We ran r2SCAN on HSE06 geometries on a Ge_Y center in bixbyite yttrium oxide (charge 0, spin 1/2, on the Y site with 6 O at a mean 2.28 Å, about C3 symmetry, nucleus: Ge with 3 O at 1.89 Å, part of the defect and with the most spin) (remark: this charge is never the stable one; the isotropic part lacks core polarization) and found that its ⁷³Ge isotropic HF parameter a is -916 MHz and its b(⁷³Ge) (hyperfine tensor with A∥ = a + 2b) is -14.1 MHz.